| Formula | Space group | Theory | Remark | Result |
|---|---|---|---|---|
| Sc3CuO | Pm-3m | r2SCAN meta-GGA | the crystal is unstable | energy given off on taking up solid Mg 0.03 eV per Mg atom |
| Th2Ti2Cu2O | I4/mmm | r2SCAN meta-GGA | the crystal is unstable | energy given off on taking up solid Mg 1.45 eV per Mg atom |
| RbC9 | Cmme | r2SCAN meta-GGA | - | energy given off on taking up solid Mg 0.00 eV per Mg atom; mass that the first step takes up as Mg 0.0 % |
| CsC9 | P6/mmm | r2SCAN meta-GGA | the crystal is unstable | energy given off on taking up solid Mg 0.13 eV per Mg atom |